First-principles data

## a-W$_{65}$P$_{35}$, melt-quench model
PBEsol results
remark: a learned potential made the glass
shortest P–P distance: 2.27 angstrom
closest P···W contact: 2.28 angstrom
shortest W–W distance: 2.53 angstrom

## a-Cu$_{65}$P$_{35}$, melt-quench model
PBEsol results
remark: a learned potential made the glass
shortest P–P distance: 2.14 angstrom
closest P···Cu contact: 2.16 angstrom
shortest Cu–Cu distance: 2.39 angstrom

## cubic Mo in Im$\bar{3}$m, randomly placed P atoms on Mo sites, defect-to-lattice-site ratio 3.0:100
PBEsol results
shortest P–P distance: 3.12 angstrom
d$_{min}$(P–Mo): 2.50 angstrom
shortest Mo–Mo distance: 2.66 angstrom

## orthorhombic NiSi in Pnma, randomly placed P atoms on Si sites, concentration 24% on the silicon sublattice, 12.0 per 100 sites overall
PBEsol results
shortest P–P distance: 2.68 angstrom
d$_{min}$(P–Si): 2.59 angstrom
d$_{min}$(P–Ni): 2.19 angstrom
shortest Si–Si distance: 2.59 angstrom
d$_{min}$(Si–Ni): 2.24 angstrom
shortest Ni–Ni distance: 2.56 angstrom

## orthorhombic TiSi$_2$ in Fddd, randomly placed P atoms on Si sites, concentration 9% on the silicon sublattice, 6.2 per 100 sites overall
PBEsol results
shortest P–P distance: 2.58 angstrom
d$_{min}$(P–Ti): 2.47 angstrom
d$_{min}$(P–Si): 2.45 angstrom
shortest Ti–Ti distance: 3.00 angstrom
d$_{min}$(Ti–Si): 2.50 angstrom
shortest Si–Si distance: 2.46 angstrom